We ran PET-OMat-S (machine-learned potential) on Fe substituting for Mo (site 1 of 2) in NbMo5Ir2 [P-4m2] (1 in 20) and found that its substitutional energy is 0.43 eV.
When Li substituting for In in wurtzite InAs [P63mc] (1 in 18) is calculated with GGA-PBEsol, the substitutional energy is 0.91 eV.
When a hafnium dopant on a zirconium site in ZrIrIn5 [P4/mmm, no. 123] (substituted fraction x = 1/4) is calculated with MACE-MPA-0 (machine-learned potential), the substitutional energy is 0.68 eV.
When a gallium dopant on a zinc site in Mg2ZnSb2 [P3m1, no. 156] (substituted fraction x = 1/9) is calculated with PET-OMat-S (machine-learned potential), the substitutional energy is 0.09 eV.
We ran r2SCAN+SOC on an indium dopant on a gallium site (4-fold site) in Ca2Ir4Ga3Al [P-4m2, no. 115] (substituted fraction x = 1/12) (remark: doubtful: it includes the strain energy of another functional's geometry) and found that its substitutional energy is 0.80 eV.
When an arsenic dopant on a sulfur site (next to 2 Hf and 1 Sn) in HfSnS4 [C2/m, no. 12] (substituted fraction x = 1/24) is calculated with r2SCAN+rVV10, the substitutional energy is 2.81 eV.
We ran r²SCAN on an antimony dopant on a germanium site in MgYGe [I4/mmm, no. 139] (substituted fraction x = 1/10) and found that its substitutional energy is -0.53 eV.
When Al substituting for Sn in Pb4SnS4Se [C2] (1 in 5) is calculated with r2SCAN+rVV10 (remark: doubtful: the cells may differ in a second way, such as a distortion that only some of them made, so their differences needn't come from the stated change), the substitutional energy is -0.61 eV.
We ran MACE-MPA-0 (machine-learned potential) on a lead dopant on a tin site (3-fold site) in Y3Co2Sn3 [P-1, no. 2] (substituted fraction x = 1/12) and found that its substitutional energy is 0.77 eV.
We ran r2SCAN+D4 on a sulfur dopant on a selenium site in ordered SrSe0.8Te0.2 [I4/m, no. 87] (substituted fraction x = 1/16) and found that its substitutional energy is -0.21 eV.
When an iron dopant on an indium site (site 3 of 3) in In6NPAs4 [C2, no. 5] (substituted fraction x = 1/24) is calculated with r²SCAN, the substitutional energy is 1.13 eV.
When a bismuth dopant on a tellurium site (site 2 of 4) in a sheet of TaMoTe4 (substituted fraction x = 1/24) is calculated with HSE (remark: doubtful: it includes the strain energy of another functional's geometry), the substitutional energy is 1.16 eV.
When a silicon dopant on an arsenic site in Sr5As3 [P63/mcm, no. 193] (substituted fraction x = 1/12) is calculated with GGA-PBEsol, the substitutional energy is 1.89 eV.
We ran PET-OMat-S (machine-learned potential) on a copper dopant on a platinum site in Pt2Ni3 [I4/mmm, no. 139] (substituted fraction x = 1/10) and found that its substitutional energy is -0.10 eV.
When a tellurium dopant on an iodine site (3-fold site) in orthorhombic EuI2 [Pbca, no. 61] (substituted fraction x = 1/16) is calculated with GGA-PBEsol, the substitutional energy is 1.15 eV.
When Bi substituting for Se in Na3NbS2Se2 [Fmm2] (1 in 8) is calculated with r²SCAN (remark: doubtful: it includes the strain energy of another functional's geometry), the substitutional energy is 3.16 eV.
We ran r2SCAN+D3(BJ)-ATM on Sb substituting for Ta in ferroelectric LiTaO3 [R3c] (1 in 14) and found that its substitutional energy is 5.46 eV.
We ran GAM on a sulfur dopant on a phosphorus site in HgSbP [P3m1, no. 156] (substituted fraction x = 1/24) (remark: doubtful: it includes the strain energy of another functional's geometry) and found that its substitutional energy is 0.49 eV.
We ran AM05 on a chromium dopant on a tantalum site in TaAu4 [C2/m, no. 12] (substituted fraction x = 1/6) (remark: doubtful: it includes the strain energy of another functional's geometry) and found that its substitutional energy is -0.16 eV.
When a gallium dopant on a germanium site in Sr2GeAsSb [P-1, no. 2] (substituted fraction x = 1/6) is calculated with r²SCAN, the substitutional energy is -0.35 eV.
When a manganese dopant on a germanium site in A15 V3Ge [Pm-3n, no. 223] (substituted fraction x = 1/8) is calculated with GGA-PBEsol, the substitutional energy is 0.79 eV.
We ran MACE-MPA-0 (machine-learned potential) on an indium dopant on a silicon site in Ni7Si [Fm-3m, no. 225] (substituted fraction x = 1/4) and found that its substitutional energy is 1.63 eV.
We ran WC on an antimony dopant on a magnesium site in Ba2MgH6 [Fm-3m, no. 225] (substituted fraction x = 1/8) (remark: doubtful: it includes the strain energy of another functional's geometry) and found that its substitutional energy is 4.84 eV.
When an aluminum dopant on a magnesium site in MgAgCl3 [P-31m, no. 162] (substituted fraction x = 1/6) is calculated with r²SCAN, the substitutional energy is 3.19 eV.
When Ni substituting for Fe in La2FeIn8 [P4/mmm] (1 in 4) is calculated with GGA-PBEsol (remark: not the ground state; doubtful), the substitutional energy is -1.32 eV.
When a bismuth dopant on a germanium site (next to 3 Ge and 1 Si) in ordered Si0.5Ge0.5 [Cmc21, no. 36] (substituted fraction x = 1/18) is calculated with GGA-PBEsol, the substitutional energy is 1.08 eV.
We ran SevenNet-0 (machine-learned potential) on Cd substituting for In (site 2 of 4) in In4GaAlSb6 [Pmm2] (1 in 8) and found that its substitutional energy is 0.04 eV.
When Zn substituting for Al in Sr3TaAl2O9 [P-3m1] (1 in 6) is calculated with r²SCAN, the substitutional energy is 6.76 eV.
When a bismuth dopant on an antimony site (next to 4 In) in In5AlP3Sb3 [Cm, no. 8] (substituted fraction x = 1/9) is calculated with r2SCAN+D3(BJ), the substitutional energy is 0.51 eV.
When an aluminum dopant on a germanium site (site 1 of 3) in Sr2PdNi3Ge4 [C222, no. 21] (substituted fraction x = 1/12) is calculated with r²SCAN, the substitutional energy is 0.02 eV.
We ran GGA-PBEsol on a titanium dopant on an iron site in Fr2NaFeCl6 [Fm-3m, no. 225] (substituted fraction x = 1/4) and found that its substitutional energy is -4.35 eV.
We ran PET-MAD-S 1.6 (machine-learned potential) on a zirconium dopant on a strontium site in SrMgNiGa [R3m, no. 160] (substituted fraction x = 1/8) and found that its substitutional energy is 0.66 eV.